Calculated properties

Compound	Symmetry	Case	Method	Remark	Fermi-contact hyperfine coupling a for silicon-29 [MHz]	b(²⁹Si) (A∥ = a + 2b) [MHz]
elemental silicon	-	Cd substitutional, charge +1, spin 3/2, about Td symmetry, nucleus: Si with 4 Si at 2.35 Å, 7.72 Å from the atom with the most spin, mean of 12 alike	PBEsol on HSE06 geometries	the isotropic part lacks core polarization	-1.66	-0.79
4H-carborundum	-	F-on-C substitution paired with a Si monovacancy, 4H polytype, charge +1, spin 1, on the hexagonal site of Si and the quasi-cubic site of C, about Cs symmetry, nucleus: Si with 4 C at 1.82 to 1.90 Å, 1.82 Å from the atom with the most spin	PBEsol on HSE06 geometries	the isotropic part lacks core polarization	8.61	-0.55
beta-trisilicon tetranitride	-	B-on-Si substitution paired with a C-on-N substitution, charge +1, spin 1/2, on the N site with 3 Si at a mean 1.73 Å, about C1 symmetry, nucleus: Si with 4 N at 1.70 to 1.90 Å, 2.71 Å from the atom with the most spin	DFT-HSE06	the isotropic part lacks core polarization	-10.8	-0.67
alpha-quartz silicon(IV) oxide	P3₂21	O monovacancy paired with an O monovacancy, charge +1, spin 1/2, about C1 symmetry, nucleus: Si with 4 O at 1.61 to 1.62 Å, 3.07 Å from the atom with the most spin	DFT-HSE06	this charge is never the stable one; the isotropic part lacks core polarization	-23.5	-1.78
zinc-blende Si₀.₅Ge₀.₅	F-43m	B interstitial defect, an ordered alloy, charge 0, spin 1/2, about Cs symmetry, nucleus: Si with 4 Ge at 2.32 to 2.41 Å, 2.32 Å from the atom with the most spin, mean of 2 alike	DD-PBE0 on HSE06 geometries	this charge is never the stable one; the isotropic part lacks core polarization	-21.6	-1.99
sinoite (disilicon dinitride oxide)	-	C-on-N substitution paired with a N monovacancy, charge -1, spin 1/2, about C1 symmetry, nucleus: Si with 1 O at 1.66 Å, 1 N at 1.75 Å and 1 C at 1.76 Å, 2.99 Å from the atom with the most spin	PBEsol on HSE06 geometries	the isotropic part lacks core polarization	-257	-16.2